Compound, Space group, Case, Theory, Mean separation of the defect's sulfur atom from 3 neighbouring silicon atoms [Å]
4H-SiC, P63mc, "S on C's site next to a vacancy of C, 4H polytype, charge +2, Cs symmetry", HSE06 at r2SCAN's lattice, 2.186